Calculated properties

r²SCAN gives an O atom (neighbours Ga at 1.88 Å (which has 4 O), Ga at 1.90 Å (4 O), Ga at 2.01 Å (4 O); 2.87 Å from the defect) at an O vacancy (charge +1; the missing O was bonded to 3 Ga; nearest metals Ga at 1.7 Å, Ga at 1.9 Å, Ga at 2.2 Å, Ga at 3.4 Å and Ga at 3.5 Å) in amorphous In-Ga oxide (In:Ga = 1:5) (remark: not checked against measurements; a learned potential made the glass; this form is never the stable one in HSE06) an isotropic ¹⁷O hyperfine coupling of -94.0 MHz, a principal ¹⁷O hyperfine value (smallest in size) of -79.0 MHz, a principal ¹⁷O hyperfine value (middle in size) of -79.0 MHz and a principal ¹⁷O hyperfine value (largest in size) of -125 MHz.

HSE06 on r2SCAN geometries predicts that an O atom (neighbours Ga at 1.81 Å (which has 4 O), Ga at 1.84 Å (4 O), Ga at 2.12 Å (5 O); H at 2.09 Å; 2.09 Å from the defect) at interstitial H (charge 0; as H on metal; nearest metals Ga at 2.0 Å, Ga at 2.1 Å, Ga at 2.3 Å, Ga at 2.5 Å and Ga at 3.0 Å) in amorphous Ga-Zn oxide (Ga:Zn = 5:1) (remark: a learned potential made the glass; this form is never the stable one in HSE06) has an isotropic ¹⁷O hyperfine coupling of -46.0 MHz, a principal ¹⁷O hyperfine value (smallest in size) of -21.0 MHz, a principal ¹⁷O hyperfine value (middle in size) of -21.0 MHz and a principal ¹⁷O hyperfine value (largest in size) of -95.0 MHz.

r²SCAN predicts that an O atom (neighbours Ga at 1.90 Å (which has 4 O), Ga at 1.99 Å (4 O), Ga at 2.08 Å (6 O), Ga at 2.09 Å (5 O); 2.26 Å from the defect) at an O vacancy (charge +1; the missing O was bonded to 3 Ga; nearest metals Ga at 1.7 Å, Ga at 1.9 Å, Ga at 2.0 Å, Ga at 3.1 Å and Ga at 3.4 Å) in amorphous Ga2O3 (remark: not checked against measurements; a learned potential made the glass; this form is never the stable one in HSE06) has an isotropic ¹⁷O hyperfine coupling of -146 MHz, a principal ¹⁷O hyperfine value (smallest in size) of -127 MHz, a principal ¹⁷O hyperfine value (middle in size) of -128 MHz and a principal ¹⁷O hyperfine value (largest in size) of -184 MHz.

HSE06 on r2SCAN geometries predicts that an O atom (neighbours Ga at 1.83 Å (which has 3 O), Zn at 1.95 Å (4 O), In at 2.16 Å (5 O); 3.12 Å from the defect) at an O vacancy (charge +1; the missing O was bonded to 2 Ga and 1 Zn; nearest metals Ga at 1.9 Å, Zn at 2.0 Å, Ga at 2.2 Å, Ga at 3.7 Å and Zn at 3.9 Å) in amorphous In-Ga-Zn oxide (In:Ga:Zn = 1:3:2) (remark: not checked against measurements; a learned potential made the glass; this form is never the stable one in HSE06) has an isotropic ¹⁷O hyperfine coupling of -31.4 MHz, a principal ¹⁷O hyperfine value (smallest in size) of -19.4 MHz, a principal ¹⁷O hyperfine value (middle in size) of -20.0 MHz and a principal ¹⁷O hyperfine value (largest in size) of -54.7 MHz.

LAK on r2SCAN geometries gives an O atom (neighbours Ga at 1.93 Å (which has 5 O), Zn at 1.95 Å (4 O), In at 2.13 Å (6 O), Zn at 2.27 Å (5 O); 2.52 Å from the defect) at interstitial H (charge 0; as H on metal; nearest metals Zn at 1.8 Å, Ga at 2.5 Å, Ga at 2.6 Å, Ga at 2.8 Å and Zn at 2.9 Å) in amorphous InGaZnO<sub>4</sub> (remark: a learned potential made the glass; the structure isn't a minimum in HSE06; this form is never the stable one in HSE06) an isotropic ¹⁷O hyperfine coupling of -35.3 MHz, a principal ¹⁷O hyperfine value (smallest in size) of -21.7 MHz, a principal ¹⁷O hyperfine value (middle in size) of -22.4 MHz and a principal ¹⁷O hyperfine value (largest in size) of -61.9 MHz.

LAK on r2SCAN geometries predicts that an O atom (neighbours Ga at 1.88 Å (which has 4 O), Zn at 2.06 Å (4 O), In at 2.11 Å (5 O); 2.51 Å from the defect) at an O vacancy holding two H (charge +1; as two H on metals; the missing O was bonded to 1 Ga and 2 Zn; nearest metals Ga at 1.9 Å, Zn at 2.0 Å, Zn at 2.2 Å, Zn at 3.2 Å and Ga at 3.3 Å) in amorphous phase of In-Ga-Zn-O with 1:1:2 cation stoichiometry (remark: a learned potential made the glass; the structure isn't a minimum in HSE06; this form is never the stable one in HSE06) has an isotropic ¹⁷O hyperfine coupling of -13.1 MHz, a principal ¹⁷O hyperfine value (smallest in size) of 0.0 MHz, a principal ¹⁷O hyperfine value (middle in size) of 0.4 MHz and a principal ¹⁷O hyperfine value (largest in size) of -39.7 MHz.

HSE06 on r2SCAN geometries predicts that an O atom (neighbours Ga at 1.91 Å (which has 3 O), Zn at 1.95 Å (4 O), Ga at 1.96 Å (5 O), Zn at 2.04 Å (4 O); 2.73 Å from the defect) at an O vacancy (charge +1; the missing O was bonded to 1 In, 1 Ga and 1 Zn; nearest metals Ga at 2.0 Å, Zn at 2.2 Å, In at 2.3 Å, In at 2.9 Å and Zn at 3.2 Å) in amorphous In-Ga-Zn oxide (In:Ga:Zn = 2:1:3) (remark: not checked against measurements; a learned potential made the glass; this form is never the stable one in HSE06) has an isotropic ¹⁷O hyperfine coupling of -43.9 MHz, a principal ¹⁷O hyperfine value (smallest in size) of -35.5 MHz, a principal ¹⁷O hyperfine value (middle in size) of -35.7 MHz and a principal ¹⁷O hyperfine value (largest in size) of -60.6 MHz.

LAK on r2SCAN geometries predicts that an O atom (neighbours Ga at 1.92 Å (which has 4 O), Ga at 1.94 Å (4 O), In at 2.34 Å (5 O), In at 2.38 Å (6 O); 3.14 Å from the defect) at an O vacancy holding two H (charge +1; as H2; the missing O was bonded to 1 In, 1 Ga and 1 Zn; nearest metals Ga at 2.0 Å, Zn at 2.0 Å, In at 2.9 Å, Ga at 3.1 Å and Ga at 3.2 Å) in amorphous phase of In-Ga-Zn-O with 1:2:1 cation stoichiometry (remark: not checked against measurements; a learned potential made the glass; this form is never the stable one in HSE06) has an isotropic ¹⁷O hyperfine coupling of -31.6 MHz, a principal ¹⁷O hyperfine value (smallest in size) of -22.4 MHz, a principal ¹⁷O hyperfine value (middle in size) of -22.6 MHz and a principal ¹⁷O hyperfine value (largest in size) of -49.7 MHz.

LAK on r2SCAN geometries gives an O atom (neighbours Ga at 1.96 Å (which has 5 O), In at 2.10 Å (6 O), In at 2.27 Å (5 O), In at 2.37 Å (4 O); 2.84 Å from the defect) at an O vacancy (charge +1; the missing O was bonded to 2 In and 1 Ga; nearest metals In at 2.0 Å, Ga at 3.1 Å, In at 3.1 Å, Ga at 3.2 Å and Ga at 3.2 Å) in amorphous indium gallium oxide with an atomic In:Ga ratio of 1:1 (remark: not checked against measurements; a learned potential made the glass; this form is never the stable one in HSE06) an isotropic ¹⁷O hyperfine coupling of -69.4 MHz, a principal ¹⁷O hyperfine value (smallest in size) of -60.2 MHz, a principal ¹⁷O hyperfine value (middle in size) of -60.4 MHz and a principal ¹⁷O hyperfine value (largest in size) of -87.5 MHz.

r²SCAN gives an O atom (neighbours Zn at 1.98 Å (which has 4 O), In at 2.08 Å (4 O), Ga at 2.20 Å (4 O), In at 2.39 Å (6 O); 1.7 Å from the defect) at an O vacancy holding one H (charge 0; as H on metal; the missing O was bonded to 2 In and 2 Ga; nearest metals In at 1.7 Å, Zn at 1.8 Å, Ga at 2.2 Å, Ga at 3.2 Å and Ga at 3.6 Å) in amorphous phase of In-Ga-Zn-O with 2:3:1 cation stoichiometry (remark: not checked against measurements; a learned potential made the glass; it may ionize in a larger cell; this form is never the stable one in HSE06) an isotropic ¹⁷O hyperfine coupling of -50.7 MHz, a principal ¹⁷O hyperfine value (smallest in size) of -32.9 MHz, a principal ¹⁷O hyperfine value (middle in size) of -33.1 MHz and a principal ¹⁷O hyperfine value (largest in size) of -86.2 MHz.

LAK on r2SCAN geometries predicts that an O atom (neighbours Zn at 1.95 Å (which has 4 O), Zn at 2.02 Å (3 O), Zn at 2.05 Å (4 O), Zn at 2.08 Å (4 O); 3.32 Å from the defect) at an O vacancy (charge +1; the missing O was bonded to 4 Zn; nearest metals Zn at 1.8 Å, Zn at 2.0 Å, Zn at 2.2 Å, Zn at 2.7 Å and Zn at 3.6 Å) in amorphous Ga-Zn oxide (Ga:Zn = 1:5) (remark: not checked against measurements; a learned potential made the glass; this form is never the stable one in HSE06) has an isotropic ¹⁷O hyperfine coupling of -27.3 MHz, a principal ¹⁷O hyperfine value (smallest in size) of -21.2 MHz, a principal ¹⁷O hyperfine value (middle in size) of -21.3 MHz and a principal ¹⁷O hyperfine value (largest in size) of -39.4 MHz.

HSE06 on r2SCAN geometries gives an O atom (neighbours Ga at 1.80 Å (which has 4 O), Zn at 1.91 Å (4 O), Zn at 2.00 Å (4 O); 2.57 Å from the defect) at interstitial H (charge 0; as H on metal; nearest metals Zn at 1.7 Å, Zn at 1.7 Å, Ga at 2.5 Å, Zn at 2.9 Å and In at 3.4 Å) in amorphous In-Ga-Zn oxide (In:Ga:Zn = 1:3:6) (remark: a learned potential made the glass; the structure isn't a minimum in HSE06; this form is never the stable one in HSE06) an isotropic ¹⁷O hyperfine coupling of -9.0 MHz, a principal ¹⁷O hyperfine value (smallest in size) of 6.3 MHz, a principal ¹⁷O hyperfine value (middle in size) of 6.4 MHz and a principal ¹⁷O hyperfine value (largest in size) of -39.8 MHz.

LAK on r2SCAN geometries predicts that an O atom (neighbours Zn at 1.96 Å (which has 4 O), Zn at 2.01 Å (4 O), Zn at 2.12 Å (5 O), In at 2.21 Å (6 O); H at 2.19 Å; 2.19 Å from the defect) at interstitial H (charge 0; as H on metal; nearest metals Zn at 1.9 Å, Zn at 2.2 Å, Zn at 2.7 Å, Zn at 2.7 Å and Zn at 2.9 Å) in amorphous In-Zn oxide (In:Zn = 1:3) (remark: a learned potential made the glass; this form is never the stable one in HSE06) has an isotropic ¹⁷O hyperfine coupling of -67.0 MHz, a principal ¹⁷O hyperfine value (smallest in size) of -41.0 MHz, a principal ¹⁷O hyperfine value (middle in size) of -41.0 MHz and a principal ¹⁷O hyperfine value (largest in size) of -119 MHz.

LAK on r2SCAN geometries predicts that an O atom (neighbours In at 2.03 Å (which has 5 O), In at 2.08 Å (6 O), In at 2.13 Å (6 O); H at 2.20 Å; 2.2 Å from the defect) at interstitial H (charge 0; as H on metal; nearest metals In at 2.0 Å, In at 2.1 Å, Zn at 3.1 Å, In at 3.2 Å and In at 3.5 Å) in amorphous indium zinc oxide with an atomic In:Zn ratio of 5:1 (remark: a learned potential made the glass; the structure isn't a minimum in HSE06; this form is never the stable one in HSE06) has an isotropic ¹⁷O hyperfine coupling of -55.0 MHz, a principal ¹⁷O hyperfine value (smallest in size) of -20.0 MHz, a principal ¹⁷O hyperfine value (middle in size) of -21.0 MHz and a principal ¹⁷O hyperfine value (largest in size) of -124 MHz.

r²SCAN gives an O atom (neighbours In at 2.07 Å (which has 4 O), In at 2.11 Å (5 O), In at 2.26 Å (6 O); 2.43 Å from the defect) at interstitial H (charge 0; as H on metal; nearest metals Ga at 1.9 Å, In at 2.4 Å, In at 2.5 Å, In at 2.6 Å and Ga at 2.9 Å) in amorphous phase of In-Ga-Zn-O with 3:2:1 cation stoichiometry (remark: a learned potential made the glass; this form is never the stable one in HSE06) an isotropic ¹⁷O hyperfine coupling of -19.5 MHz, a principal ¹⁷O hyperfine value (smallest in size) of -7.5 MHz, a principal ¹⁷O hyperfine value (middle in size) of -8.1 MHz and a principal ¹⁷O hyperfine value (largest in size) of -42.8 MHz.

LAK on r2SCAN geometries predicts that an O atom (neighbours Ga at 1.93 Å (which has 3 O), Ga at 1.93 Å (4 O), Zn at 2.00 Å (5 O), Zn at 2.12 Å (4 O); 2.09 Å from the defect) at an O vacancy (charge +1; the missing O was bonded to 2 Ga and 1 Zn; nearest metals Ga at 1.6 Å, Zn at 1.8 Å, Ga at 2.0 Å, Ga at 3.3 Å and Ga at 3.4 Å) in amorphous phase of In-Ga-Zn-O with 1:1:4 cation stoichiometry (remark: not checked against measurements; a learned potential made the glass; it may ionize in a larger cell; this form is never the stable one in HSE06) has an isotropic ¹⁷O hyperfine coupling of -71.6 MHz, a principal ¹⁷O hyperfine value (smallest in size) of -65.1 MHz, a principal ¹⁷O hyperfine value (middle in size) of -65.2 MHz and a principal ¹⁷O hyperfine value (largest in size) of -84.6 MHz.

HSE06 on r2SCAN geometries gives an O atom (neighbours Zn at 2.05 Å (which has 5 O), Zn at 2.21 Å (4 O), In at 2.23 Å (6 O), In at 2.37 Å (6 O); 2.5 Å from the defect) at interstitial H (charge 0; as H on metal; nearest metals Zn at 1.7 Å, In at 2.2 Å, Zn at 2.6 Å, Ga at 3.0 Å and Ga at 3.2 Å) in amorphous phase of In-Ga-Zn-O with 5:1:3 cation stoichiometry (remark: a learned potential made the glass; the structure isn't a minimum in HSE06; this form is never the stable one in HSE06) an isotropic ¹⁷O hyperfine coupling of -33.2 MHz, a principal ¹⁷O hyperfine value (smallest in size) of -7.7 MHz, a principal ¹⁷O hyperfine value (middle in size) of -8.2 MHz and a principal ¹⁷O hyperfine value (largest in size) of -83.8 MHz.

LAK on r2SCAN geometries gives an O atom (neighbours In at 2.06 Å (which has 3 O), In at 2.08 Å (5 O), In at 2.11 Å (5 O); 4.18 Å from the defect) at an O vacancy holding one H (charge 0; as H on metal; the missing O was bonded to 2 In and 1 Ga; nearest metals Ga at 1.9 Å, In at 2.2 Å, In at 2.3 Å, In at 3.4 Å and In at 3.5 Å) in amorphous indium gallium oxide with an atomic In:Ga ratio of 2:1 (remark: not checked against measurements; a learned potential made the glass; this form is never the stable one in HSE06) an isotropic ¹⁷O hyperfine coupling of -61.1 MHz, a principal ¹⁷O hyperfine value (smallest in size) of -45.3 MHz, a principal ¹⁷O hyperfine value (middle in size) of -45.7 MHz and a principal ¹⁷O hyperfine value (largest in size) of -92.4 MHz.

r²SCAN gives an O atom (neighbours Zn at 1.99 Å (which has 4 O), Zn at 1.99 Å (4 O), In at 2.16 Å (5 O), In at 2.26 Å (6 O); 2.7 Å from the defect) at interstitial H (charge 0; as H on metal; nearest metals Zn at 1.7 Å, In at 2.0 Å, Zn at 3.1 Å, In at 3.2 Å and Ga at 3.3 Å) in amorphous phase of In-Ga-Zn-O with 2:1:2 cation stoichiometry (remark: a learned potential made the glass; the structure isn't a minimum in HSE06; this form is never the stable one in HSE06) an isotropic ¹⁷O hyperfine coupling of -23.9 MHz, a principal ¹⁷O hyperfine value (smallest in size) of -9.7 MHz, a principal ¹⁷O hyperfine value (middle in size) of -9.9 MHz and a principal ¹⁷O hyperfine value (largest in size) of -52.1 MHz.

HSE06 on r2SCAN geometries gives an O atom (neighbours Ga at 1.83 Å (which has 4 O), In at 2.10 Å (3 O), In at 2.32 Å (5 O); 3.21 Å from the defect) at an O vacancy (charge +1; the missing O was bonded to 2 In and 1 Ga; nearest metals In at 1.5 Å, Ga at 2.6 Å, In at 2.7 Å, Zn at 3.2 Å and In at 4.7 Å) in amorphous In-Ga-Zn oxide (In:Ga:Zn = 4:1:1) (remark: not checked against measurements; a learned potential made the glass; this form is never the stable one in HSE06) an isotropic ¹⁷O hyperfine coupling of -41.7 MHz, a principal ¹⁷O hyperfine value (smallest in size) of -30.5 MHz, a principal ¹⁷O hyperfine value (middle in size) of -30.6 MHz and a principal ¹⁷O hyperfine value (largest in size) of -63.9 MHz.

LAK on r2SCAN geometries gives an O atom (neighbours Ga at 1.92 Å (which has 3 O), Zn at 1.95 Å (4 O), In at 2.06 Å (4 O), In at 2.31 Å (5 O); 2.47 Å from the defect) at an O vacancy (charge +1; the missing O was bonded to 2 In, 1 Ga and 1 Zn; nearest metals Ga at 1.6 Å, In at 2.2 Å, In at 2.3 Å, Zn at 2.6 Å and Ga at 3.2 Å) in amorphous In-Ga-Zn oxide (In:Ga:Zn = 3:1:1) (remark: not checked against measurements; a learned potential made the glass; the structure isn't a minimum in HSE06; it may ionize in a larger cell; this form is never the stable one in HSE06) an isotropic ¹⁷O hyperfine coupling of -80.0 MHz, a principal ¹⁷O hyperfine value (smallest in size) of -68.0 MHz, a principal ¹⁷O hyperfine value (middle in size) of -68.0 MHz and a principal ¹⁷O hyperfine value (largest in size) of -104 MHz.

HSE06 on r2SCAN geometries predicts that an O atom (neighbours Zn at 1.97 Å (which has 4 O), Zn at 2.00 Å (5 O), Ga at 2.03 Å (5 O), In at 2.35 Å (4 O); 3.25 Å from the defect) at an O vacancy holding one H (charge 0; as H on metal; the missing O was bonded to 1 In, 1 Ga and 1 Zn; nearest metals Ga at 1.7 Å, In at 1.8 Å, Zn at 2.1 Å, Ga at 3.5 Å and Zn at 3.6 Å) in amorphous phase of In-Ga-Zn-O with 1:4:1 cation stoichiometry (remark: not checked against measurements; a learned potential made the glass; it may ionize in a larger cell; this form is never the stable one in HSE06) has an isotropic ¹⁷O hyperfine coupling of -65.8 MHz, a principal ¹⁷O hyperfine value (smallest in size) of -55.8 MHz, a principal ¹⁷O hyperfine value (middle in size) of -56.0 MHz and a principal ¹⁷O hyperfine value (largest in size) of -85.5 MHz.

r²SCAN gives an O atom (neighbours Ga at 1.84 Å (which has 3 O), Ga at 1.94 Å (5 O), Ga at 2.04 Å (5 O); 3.88 Å from the defect) at an O vacancy holding one H (charge 0; as H on metal; the missing O was bonded to 3 In and 1 Ga; nearest metals Ga at 1.8 Å, In at 2.2 Å, In at 2.4 Å, In at 2.8 Å and Ga at 3.0 Å) in amorphous indium gallium oxide with an atomic In:Ga ratio of 1:2 (remark: not checked against measurements; a learned potential made the glass; this form is never the stable one in HSE06) an isotropic ¹⁷O hyperfine coupling of -66.0 MHz, a principal ¹⁷O hyperfine value (smallest in size) of -49.0 MHz, a principal ¹⁷O hyperfine value (middle in size) of -49.0 MHz and a principal ¹⁷O hyperfine value (largest in size) of -100 MHz.

HSE06 on r2SCAN geometries predicts that an O atom (neighbours Zn at 1.87 Å (which has 4 O), Zn at 1.96 Å (4 O), In at 2.10 Å (5 O); H at 2.27 Å; 2.27 Å from the defect) at interstitial H (charge 0; as H on metal; nearest metals Zn at 1.8 Å, Zn at 1.8 Å, In at 2.1 Å, Zn at 2.9 Å and In at 3.5 Å) in amorphous In-Ga-Zn oxide (In:Ga:Zn = 5:1:6) (remark: a learned potential made the glass; the structure isn't a minimum in HSE06; this form is never the stable one in HSE06) has an isotropic ¹⁷O hyperfine coupling of -25.2 MHz, a principal ¹⁷O hyperfine value (smallest in size) of -0.6 MHz, a principal ¹⁷O hyperfine value (middle in size) of -0.9 MHz and a principal ¹⁷O hyperfine value (largest in size) of -74.1 MHz.

HSE06 on r2SCAN geometries predicts that an O atom (neighbours Zn at 1.97 Å (which has 4 O), Zn at 2.00 Å (4 O), Zn at 2.02 Å (5 O), In at 2.09 Å (4 O); 3.1 Å from the defect) at an O vacancy (charge +1; the missing O was bonded to 2 In and 2 Zn; nearest metals In at 2.0 Å, Zn at 2.1 Å, In at 2.2 Å, Zn at 2.9 Å and Zn at 3.5 Å) in amorphous indium zinc oxide with an atomic In:Zn ratio of 1:2 (remark: not checked against measurements; a learned potential made the glass; it may ionize in a larger cell; this form is never the stable one in HSE06) has an isotropic ¹⁷O hyperfine coupling of -45.0 MHz, a principal ¹⁷O hyperfine value (smallest in size) of -37.8 MHz, a principal ¹⁷O hyperfine value (middle in size) of -37.9 MHz and a principal ¹⁷O hyperfine value (largest in size) of -59.4 MHz.

HSE06 on r2SCAN geometries gives an O atom (neighbours Zn at 1.83 Å (which has 3 O), In at 2.07 Å (6 O), In at 2.08 Å (5 O); 2.52 Å from the defect) at an O vacancy holding two H (charge +1; as two H on metals; the missing O was bonded to 2 In, 1 Ga and 1 Zn; nearest metals In at 2.1 Å, In at 2.1 Å, Ga at 2.3 Å, Zn at 2.8 Å and Ga at 3.3 Å) in amorphous In-Ga-Zn oxide (In:Ga:Zn = 3:1:2) (remark: a learned potential made the glass; this form is never the stable one in HSE06) an isotropic ¹⁷O hyperfine coupling of -14.7 MHz, a principal ¹⁷O hyperfine value (smallest in size) of 8.9 MHz, a principal ¹⁷O hyperfine value (middle in size) of 9.2 MHz and a principal ¹⁷O hyperfine value (largest in size) of -62.3 MHz.

LAK on r2SCAN geometries predicts that an O atom (neighbours Ga at 1.83 Å (which has 3 O), Zn at 2.10 Å (4 O), Ga at 2.11 Å (5 O), Zn at 2.11 Å (4 O); 3.21 Å from the defect) at an O vacancy (charge +1; the missing O was bonded to 3 Ga; nearest metals Ga at 1.5 Å, Ga at 2.0 Å, Ga at 2.9 Å, Zn at 3.4 Å and Ga at 3.5 Å) in amorphous gallium zinc oxide with an atomic Ga:Zn ratio of 2:1 (remark: not checked against measurements; a learned potential made the glass; this form is never the stable one in HSE06) has an isotropic ¹⁷O hyperfine coupling of -41.6 MHz, a principal ¹⁷O hyperfine value (smallest in size) of -23.1 MHz, a principal ¹⁷O hyperfine value (middle in size) of -23.6 MHz and a principal ¹⁷O hyperfine value (largest in size) of -78.0 MHz.

HSE06 on r2SCAN geometries predicts that an O atom (neighbours Ga at 1.87 Å (which has 4 O), Zn at 1.99 Å (3 O), Ga at 2.10 Å (5 O), Zn at 2.18 Å (4 O); 3.2 Å from the defect) at an O vacancy (charge +1; the missing O was bonded to 1 Ga and 3 Zn; nearest metals Zn at 1.9 Å, Zn at 2.0 Å, Zn at 2.1 Å, Ga at 2.1 Å and Ga at 3.2 Å) in amorphous gallium zinc oxide with an atomic Ga:Zn ratio of 1:1 (remark: not checked against measurements; a learned potential made the glass; this form is never the stable one in HSE06) has an isotropic ¹⁷O hyperfine coupling of -46.0 MHz, a principal ¹⁷O hyperfine value (smallest in size) of -38.4 MHz, a principal ¹⁷O hyperfine value (middle in size) of -38.7 MHz and a principal ¹⁷O hyperfine value (largest in size) of -60.9 MHz.

r²SCAN gives an O atom (neighbours Ga at 1.87 Å (which has 4 O), Zn at 1.91 Å (3 O), Zn at 1.96 Å (4 O); 2.8 Å from the defect) at an O vacancy (charge +1; the missing O was bonded to 4 Zn; nearest metals Zn at 1.8 Å, Zn at 2.0 Å, Zn at 2.1 Å, Ga at 2.9 Å and Zn at 3.0 Å) in amorphous gallium zinc oxide with an atomic Ga:Zn ratio of 1:2 (remark: not checked against measurements; a learned potential made the glass; this form is never the stable one in HSE06) an isotropic ¹⁷O hyperfine coupling of -34.7 MHz, a principal ¹⁷O hyperfine value (smallest in size) of -25.9 MHz, a principal ¹⁷O hyperfine value (middle in size) of -26.1 MHz and a principal ¹⁷O hyperfine value (largest in size) of -52.1 MHz.

HSE06 on r2SCAN geometries gives an O atom (neighbours Zn at 1.98 Å (which has 4 O), Zn at 2.02 Å (4 O), Zn at 2.13 Å (4 O), In at 2.15 Å (6 O); 2.47 Å from the defect) at interstitial H (charge 0; as H on metal; nearest metals Zn at 1.7 Å, In at 2.1 Å, Zn at 2.4 Å, Zn at 2.9 Å and In at 3.0 Å) in amorphous In-Zn oxide (In:Zn = 1:1) (remark: a learned potential made the glass; the structure isn't a minimum in HSE06; this form is never the stable one in HSE06) an isotropic ¹⁷O hyperfine coupling of -24.0 MHz, a principal ¹⁷O hyperfine value (smallest in size) of -4.3 MHz, a principal ¹⁷O hyperfine value (middle in size) of -4.5 MHz and a principal ¹⁷O hyperfine value (largest in size) of -63.2 MHz.

HSE06 on r2SCAN geometries predicts that an O atom (neighbours Zn at 2.02 Å (which has 4 O), Zn at 2.03 Å (4 O), In at 2.11 Å (3 O), In at 2.38 Å (6 O); 1.67 Å from the defect) at an O vacancy (charge +1; the missing O was bonded to 1 In and 3 Zn; nearest metals Zn at 1.9 Å, Zn at 2.4 Å, In at 2.4 Å, Zn at 2.5 Å and In at 3.3 Å) in amorphous indium zinc oxide with an atomic In:Zn ratio of 2:1 (remark: not checked against measurements; a learned potential made the glass; this form is never the stable one in HSE06) has an isotropic ¹⁷O hyperfine coupling of -64.2 MHz, a principal ¹⁷O hyperfine value (smallest in size) of -46.4 MHz, a principal ¹⁷O hyperfine value (middle in size) of -46.9 MHz and a principal ¹⁷O hyperfine value (largest in size) of -99.4 MHz.